First-principles data

[r2SCAN-D4//ωB97X-D3(BJ)] gas-phase electron-impact dissociative ionization CaBr₂ + e⁻ → Br⁺ + CaBr + 2e⁻ (remark: not checked against measurements): thermochemical threshold E_th(0 K) = 16.24 eV